DFT results

crystal	space group	system	method	remark	density of states within about 0.4 eV of the Fermi energy [states/eV per atom]
4Hc-TaSe2	P63mc	-	LDA	doubtful	0.662
Ni2LaSi	R-3m	neutral point defect V_Si, 32-atom simulation cell	PBEsol	-	0.750
MoAl5	R-3c	Ga substituting for Al (next to 9 Al and 3 Mo), 10% Ga	AM05	-	0.252
NbTaN	P31m	point defect C_N (site 1 of 2), on 1 of 9 sublattice sites	PBEsol	-	0.359
TaScGe4	F222	-	LDA	-	0.373
WGeSi	C2/m	neutral W vacancy, 36-atom cell	PBEsol	-	0.185
VNb3C2N2	P3m1	-	PBEsol	-	0.544
MoTaN2	P-6	point defect Nb_Ta (6-fold site), 11.1% Nb substitution	PBEsol	-	0.496
Ta4NbC5	R-3m	-	r2SCAN+rVV10	-	0.320
ordered W0.5Mo0.5AsI	-	2D slab	LDA	-	0.459
Ti2CS	P63/mmc	neutral Ti vacancy, 32-atom cell	r2SCAN	-	0.324
Ti2NbTa2C5	R3m	Hf substituting for Ta (site 2 of 2), 25% Hf	PBEsol	-	0.285